| formula | case | method | N-H distance (breaking bond) [Å] | N-H Mayer bond order (breaking bond) | Ru-N distance (forming bond) [Å] | Ru-N Mayer bond order (forming bond) | Ru-H distance (forming bond) [Å] | Ru-H Mayer bond order (forming bond) |
|---|---|---|---|---|---|---|---|---|
| transition state of the gas-phase oxidative addition Ru(cymene) + NH3 → RuH(cymene)(NH2) | triplet path; cymene: p-cymene | ωB97X-D3(BJ) | 1.48 | 0.42 | 2.04 | 0.59 | 1.67 | 0.56 |